crystal	symmetry	case	functional	result
AcAgOSe	P4/nmm, no. 129	+1% biaxial strain in the (110) plane	r2SCAN+D3(BJ)	cell volume per atom 21.2 Å^3/atom
CaMgSi2N4	I-4	-	PBEsol+U	calculated E_gap 3.69 eV